BaLaMn2S5 [P4/mmm] | vdW-DF-cx | near-Fermi-level density of states (DOS, window half-width ≈ 0.2 eV): 0.364 states/eV per atom | DOS spin polarization near E_F: -6.07 % | maximum local spin moment: 3.808 Bohr magnetons
strontium rhodium oxide (SrRhO3) [P63/mmc] | DFT-HSE06 | near-Fermi-level density of states (DOS, window half-width ≈ 0.2 eV): 0.297 states/eV per atom
Co-Sn compound CoSn4 [Ccce] | DFT (LDA) | near-Fermi-level density of states (DOS, window half-width ≈ 0.2 eV): 0.412 states/eV per atom
calcium palladium antimonide (CaPdSb) [P63/mmc] | DFT-HSE06 | near-Fermi-level density of states (DOS, window half-width ≈ 0.2 eV): 0.646 states/eV per atom
cobalt monoboride [Pnma] | DFT-PBEsol | near-Fermi-level density of states (DOS, window half-width ≈ 0.2 eV): 0.194 states/eV per atom | G_Hill: 163.2 GPa | E_Hill: 420.4 GPa | Poisson's ratio (Voigt–Reuss–Hill average): 0.288 | aggregate compressional wave velocity V_P: 8.435 km/s | v_t (polycrystal): 4.603 km/s
Nb-Mo compound NbMo [Pm-3m] | optB88-vdW | near-Fermi-level density of states (DOS, window half-width ≈ 0.2 eV): 0.590 states/eV per atom | mean magnitude of the group velocity on the Fermi surface: 8.557 10⁵ m/s
aluminum oxide (Al3O) [P6322], at the lattice parameters of Sc3O | DFT-r2SCAN | near-Fermi-level density of states (DOS, window half-width ≈ 0.2 eV): 0.337 states/eV per atom
La5As4Bi [I4/mmm], uniaxially strained by -1% along [110] | AM05 | near-Fermi-level density of states (DOS, window half-width ≈ 0.2 eV): 0.100 states/eV per atom
Na2Sc2As2O [I4/mmm] | rev-vdW-DF2 | near-Fermi-level density of states (DOS, window half-width ≈ 0.2 eV): 0.103 states/eV per atom
V-W-Zn compound VWZn [P3m1] | rev-vdW-DF2 | near-Fermi-level density of states (DOS, window half-width ≈ 0.2 eV): 0.786 states/eV per atom | mean magnitude of the group velocity on the Fermi surface: 2.992 10⁵ m/s
vanadium tantalum germanide (VTaGe) [I4/mmm] | DFT-PBEsol | near-Fermi-level density of states (DOS, window half-width ≈ 0.2 eV): 0.855 states/eV per atom
cubic lanthanum titanium trioxide [Pm-3m] | DFT-r2SCAN | near-Fermi-level density of states (DOS, window half-width ≈ 0.2 eV): 0.407 states/eV per atom
hafnium tantalum selenide (HfTa2Se4) [C2/m] | BLYP | near-Fermi-level density of states (DOS, window half-width ≈ 0.2 eV): 0.530 states/eV per atom
barium palladium gallium arsenide (Ba2Pd6GaAs) [R-3m] | DFT (LDA) (remark: doubtful: the average over energy may be far from the value at the Fermi level itself, and can even change the other way) | near-Fermi-level density of states (DOS, window half-width ≈ 0.2 eV): 0.332 states/eV per atom
Mg-Pt-Ag compound Mg4Pt2Ag [R-3m] | HSE03 | near-Fermi-level density of states (DOS, window half-width ≈ 0.2 eV): 0.297 states/eV per atom
Ni-Au-Pd-Ga compound NiAuPd3Ga [P-6m2] | AM05 | near-Fermi-level density of states (DOS, window half-width ≈ 0.2 eV): 0.581 states/eV per atom
Ba-Cu-Zn compound BaCuZn2 [Cmcm], (100)-plane biaxial strain: +3% | DFT-PBEsol (remark: doubtful: the average over energy may be far from the value at the Fermi level itself, and can even change the other way) | near-Fermi-level density of states (DOS, window half-width ≈ 0.2 eV): 0.451 states/eV per atom
Cd2AlO4 [I4/mmm] | vdW-DF | near-Fermi-level density of states (DOS, window half-width ≈ 0.2 eV): 0.941 states/eV per atom
FeNi2Ga [P4/mmm] | DFT-r2SCAN | near-Fermi-level density of states (DOS, window half-width ≈ 0.2 eV): 0.491 states/eV per atom | mean magnitude of the group velocity on the Fermi surface: 4.032 10⁵ m/s | DOS spin polarization near E_F: -27.56 % | maximum local spin moment: 2.983 Bohr magnetons
Zr-Pd-In compound Zr3Pd4In2 [P-3m1], pressure: 3 GPa | DFT-r2SCAN | near-Fermi-level density of states (DOS, window half-width ≈ 0.2 eV): 0.491 states/eV per atom
U-Ni-Ag-Sn compound U2NiAgSn2 [P-6m2] | DFT-r2SCAN | near-Fermi-level density of states (DOS, window half-width ≈ 0.2 eV): 0.864 states/eV per atom | DOS spin polarization near E_F: 41.39 % | maximum local spin moment: 2.803 Bohr magnetons
ruthenium nitride (Ru2N) [I41/amd] | WC | near-Fermi-level density of states (DOS, window half-width ≈ 0.2 eV): 1.246 states/eV per atom
ZrNb2Ti3Ge2Si [Amm2] | rMS-RPBEl | near-Fermi-level density of states (DOS, window half-width ≈ 0.2 eV): 0.334 states/eV per atom
tin antimonide (SnSb3) [R-3m], uniaxially strained by +1% along [11-20] | DFT-r2SCAN | near-Fermi-level density of states (DOS, window half-width ≈ 0.2 eV): 0.286 states/eV per atom | strain-induced change in total energy: 0.591 meV atom⁻¹ | tension-positive uniaxial stress: 0.619 GPa